crystal, case, functional, Wiberg bond order between cobalt and the ligand's alcohol oxygen, smallest Wiberg index between cobalt and a coordinated carboxyl oxygen, largest Wiberg bond index between Co and a carboxyl O of the ligand, smallest Co–O(water) Wiberg bond index (WBI), greatest Co–Ow Wiberg index among the water ligands
[Co(C6H4O7)(H2O)3]⁻(aq), "octahedral, singlet, ligand bound by 1 alcohol O and 2 carboxyl O; ligand, in any protonation state: citrate", ωB97M-V/SMD//B3LYP-D4 with no outer waters, 0.59, 0.41, 0.45, 0.22, 0.29